{"compound": "wz-GaN:Mg,Hf with 25% Mg and 25% Hf as percentages of all cation sites", "system": "zero pressure, one Ga₂₄Mg₁₂Hf₁₂N₄₈ SQS", "method": "HSE06 on r2SCAN+rVV10 geometries", "remark": "this method missed its lab check", "computed VBM–CBM gap (counting any defect levels) [eV]": 2.87}